Calculations on the reaction Ru(Me-amd)2(CO)2* → Ru(CH3NC(CH3)NCH2)(Me-amd)(CO)2* + H* on Ru(10-15) precovered with 10.6 B per nm² (1.69 nm² cell, Me-amd: N,N'-dimethylacetamidinate) with r²SCAN+rVV10//rev-vdW-DF2 (remark: the same calculation in rev-vdW-DF2 missed its lab check on clean surfaces' barriers; the barrier may be far too high, as the path may not begin at the reactant's lowest pose; the surface itself rearranges; the search may have missed a lower arrangement of the layer; it binds differently on the clean surface) yield a change in apparent activation energy relative to the clean surface, both measured from the gas phase of 2.61 eV.

With rev-vdW-DF2, we obtain for the decomposition of CH3CH(CH3)OH* into CH3C(CH3)OH* and H* over Ir(111) with MeCp preadsorbed at 1.9 × 10¹⁴ cm⁻² (1.61 nm² cell) (remark: this method missed its lab check on clean surfaces' barriers; it binds differently on the clean surface; the clean surface's cell may differ in width) a change in apparent activation energy relative to the clean surface, both measured from the gas phase of 0.15 eV.

Calculations on the dissociation of adsorbed CH3 into adsorbed CH2 and adsorbed H on the Si-terminated (011) surface of PtSi (b < a < c setting) precovered with 15.8 Si per nm² (1.58 nm² cell) with rev-vdW-DF2 (remark: this method missed its lab check on clean surfaces' barriers; the barrier may be too high, as the path starts above the reactants' lowest state; the surface itself rearranges; the search may have missed a lower arrangement of the layer) yield a change in apparent activation energy relative to the clean surface, both measured from the gas phase of 0.44 eV.

Calculations on SiH(CH3)3* → SiH(CH3)2* + CH3* on Mo(110) precovered with 5.3 Br atoms/nm² (1.12 nm² cell) with optB88-vdW//rev-vdW-DF2 (remark: the same calculation in rev-vdW-DF2 missed its lab check on clean surfaces' barriers; the layer rearranges into a higher form than its reference, and a lower one may exist; only an estimate, as no saddle converged; it binds differently on the clean surface) yield a change in apparent activation energy relative to the clean surface, both measured from the gas phase of -0.10 eV.

Calculations on the reaction Rh(C2H4)2(Cp)* → Rh(C2H4)2* + (Cp)* on Rh(111) precovered with 7.6 CO per nm² (1.57 nm² cell) with rev-vdW-DF2 (remark: this method missed its lab check on clean surfaces' barriers; the clean surface's value is doubtful; DFT didn't follow the whole path) yield a change in apparent activation energy relative to the clean surface, both measured from the gas phase of -0.63 eV.

With rev-vdW-DF2, we obtain for the reaction ScI3* → ScI2* + I* on Al/Sc-terminated Al3Sc(111) precovered with 8.6 CH3 per nm² (1.16 nm² cell) (remark: this method missed its lab check on clean surfaces' barriers; it binds differently on the clean surface) a change in apparent activation energy relative to the clean surface, both measured from the gas phase of 3.05 eV.

With RPBE//rev-vdW-DF2, we obtain for the reaction Si3H8* → SiH3SiHSiH3* + H* on Ni-terminated δ-Ni2Si(100) (axes b < a < c) precovered with 13.4 Si per nm² (1.05 nm² cell) (remark: it binds differently on the clean surface) a change in apparent activation energy relative to the clean surface, both measured from the gas phase of 2.77 eV.

With optB88-vdW//rev-vdW-DF2, we obtain for the reaction TaBr5* → TaBr4* + Br* on Al-terminated Al3Ta(110) precovered with 5.0 C2H5 per nm² (1.4 nm² cell) (remark: the same calculation in rev-vdW-DF2 missed its lab check on clean surfaces' barriers; the layer rearranges into a higher form than its reference, and a lower one may exist; it binds differently on the clean surface) a change in apparent activation energy relative to the clean surface, both measured from the gas phase of 2.17 eV.

Calculations on the reaction MoH2Cp2* → MoH2(cyclo[CCHCHCHCH])(Cp)* + H* on Si-terminated tetragonal MoSi2(112) precovered with 3.0 (Cp) per nm² (1.65 nm² cell) with optB88-vdW//rev-vdW-DF2 (remark: the same calculation in rev-vdW-DF2 missed its lab check on clean surfaces' barriers; the search may have missed a lower arrangement of the layer; it binds differently on the clean surface) yield a change in apparent activation energy relative to the clean surface, both measured from the gas phase of 0.35 eV.

With RPBE//rev-vdW-DF2, we obtain for the reaction Si3H8* → SiH3SiH2SiH2* + H* on Si-terminated IrSi(011) (axes b < a < c) precovered with 4.4 PF3 per nm² (1.57 nm² cell) (remark: it binds differently on the clean surface; the clean surface's value is doubtful) a change in apparent activation energy relative to the clean surface, both measured from the gas phase of 1.77 eV.

With RPBE//rev-vdW-DF2, we obtain for SiCl4* → SiCl3* + Cl* on Si-terminated CoSi2(111) with 16.1 Si/nm² preadsorbed (1.12 nm² cell) (remark: it binds differently on the clean surface) a change in apparent activation energy relative to the clean surface, both measured from the gas phase of -0.20 eV.

Calculations on the reaction Si3H8* → SiH3SiH2* + SiH3* on Si-terminated Mo3Si(110) precovered with 8.9 Cl per nm² (1.35 nm² cell) with RPBE//rev-vdW-DF2 (remark: the layer rearranges into a higher form than its reference, and a lower one may exist; DFT didn't follow the whole path; it binds differently on the clean surface) yield a change in apparent activation energy relative to the clean surface, both measured from the gas phase of 4.70 eV.

With optB88-vdW//rev-vdW-DF2, we obtain for SiHCl3* → SiHCl2* + Cl* on a CoSi(100) slab (Co/Si-terminated) with a preadsorbed EtCp coverage of 1.9 nm⁻² (1.56 nm² cell) (remark: the same calculation in rev-vdW-DF2 missed its lab check on clean surfaces' barriers; DFT didn't follow the whole path; it binds differently on the clean surface; the clean surface's cell may differ in width) a change in apparent activation energy relative to the clean surface, both measured from the gas phase of 0.49 eV.

With r²SCAN+rVV10//rev-vdW-DF2, we obtain for the reaction Ni(tmeda)Cl2* → Ni(tmeda)Cl* + Cl* on Ni/Si-terminated NiSi(111) precovered with 3.9 I per nm² (1.54 nm² cell, tmeda: tetramethylethylenediamine) (remark: the same calculation in rev-vdW-DF2 missed its lab check on clean surfaces' barriers; may be bound too weakly, as this method favours another spin; it binds differently on the clean surface) a change in apparent activation energy relative to the clean surface, both measured from the gas phase of 0.92 eV.

Calculations on the reaction Al(N(CH3)2)3* → Al(N(CH3)2)2* + N(CH3)2* on Al/Ni-terminated NiAl(110) precovered with 1.2 iPr-dad per nm² (1.64 nm² cell, iPr-dad: 1,4-diisopropyl-1,4-diazabutadiene) with RPBE//rev-vdW-DF2 yield a change in apparent activation energy relative to the clean surface, both measured from the gas phase of 2.04 eV.

With rev-vdW-DF2, we obtain for the reaction Cu(acac)2* → Cu(acac)* + acac* on Al-terminated θ-CuAl2(001) precovered with 1.1 acac per nm² (1.83 nm² cell, acac: acetylacetonate) (remark: this method missed its lab check on clean surfaces' barriers; the saddle has no imaginary mode on a rigid slab; the clean surface's value is doubtful; it binds differently on the clean surface) a change in apparent activation energy relative to the clean surface, both measured from the gas phase of -0.56 eV.